{"compound": "gas-phase bond fission of GaI3 yielding GaI2 + I", "method": "PBE0-D3(BJ)//ωB97X-D3(BJ)", "remark": "not checked against measurements", "bond dissociation energy at 0 K [eV]": 2.77}
{"compound": "the gas-phase dissociation SeO(OH) → Se(OH) + O", "method": "CCSD(T)//ωB97X-D3(BJ)", "remark": "not checked against measurements", "bond dissociation energy at 0 K [eV]": 4.11}
{"compound": "gas-phase dissociation ZnMe(NiPr2) → Zn(NiPr2) + CH3", "method": "B2GP-PLYP-D3(BJ)//ωB97X-D3(BJ)", "remark": "not checked against measurements", "bond dissociation energy at 0 K [eV]": 3.20}
{"compound": "the gas-phase dissociation InCl(NH2)2 → InCl(NH2) + NH2", "method": "CCSD(T)//ωB97X-D3(BJ)", "remark": "not checked against measurements", "bond dissociation energy at 0 K [eV]": 3.04}
{"compound": "gas-phase bond fission of MnBr(CO)5 yielding Mn(CO)5 + Br", "method": "B2GP-PLYP-D3(BJ)//ωB97X-D3(BJ)", "remark": "not checked against measurements", "bond dissociation energy at 0 K [eV]": 2.12}
{"compound": "the gas-phase dissociation SnS2 → SnS + S", "method": "ωB97M-V//ωB97X-D3(BJ)", "remark": "not checked against measurements", "bond dissociation energy at 0 K [eV]": 2.35}
{"compound": "vapor-phase BCl(AsH3) splitting into neutral BCl and AsH3 fragments", "method": "CCSD(T)//ωB97X-D3(BJ)", "remark": "not checked against measurements; the neutral has a lower form", "bond dissociation energy at 0 K [eV]": 0.00}
{"compound": "gas-phase dissociation FeMe → Fe + CH3", "method": "CCSD(T)//ωB97X-D3(BJ)", "remark": "not checked against measurements; spin-contaminated", "bond dissociation energy at 0 K [eV]": 1.69}
{"compound": "gas-phase dissociation SiH3(NHtBu) → SiH2(NHtBu) + H", "method": "PBE0-D3(BJ)//ωB97X-D3(BJ)", "remark": "not checked against measurements", "bond dissociation energy at 0 K [eV]": 3.60}
{"compound": "gas-phase dissociation Ru(allyl)Br(CO)3 → Ru(allyl)Br(CO)2 + CO", "method": "r2SCAN-D4//ωB97X-D3(BJ)", "remark": "not checked against measurements", "bond dissociation energy at 0 K [eV]": 1.58}
{"compound": "gas-phase bond fission of GeH2(GeH3) yielding GeH(GeH3) + H", "method": "PBE0-D3(BJ)//ωB97X-D3(BJ)", "remark": "not checked against measurements", "bond dissociation energy at 0 K [eV]": 2.49}
{"compound": "the gas-phase dissociation ReO3(OMe) → ReO3 + OCH3", "method": "CCSD(T)//ωB97X-D3(BJ)", "remark": "not checked against measurements; some of this molecule's thresholds have a large triples correction", "bond dissociation energy at 0 K [eV]": 4.20}